Calculated properties

formula	case	functional	remark	avg. effective CN of Al	average length of the bonds formed by aluminum [Å]	mean Al Bader charge [e]	closest Al···H contact distance [Å]	average change in the vectors between bonded atoms far from any dopant [Å]
a free-standing (-111) film of 6 cation layers cut from monoclinic (P21/c) HfO2	with 2 H2O taken up on each face, doped with 1 Al for Hf and 1 interstitial H per 44 Å² cell, dopants in the second cation layer	r2SCAN+rVV10	not checked against measurements	6.0	1.951	2.53	2.12	0.00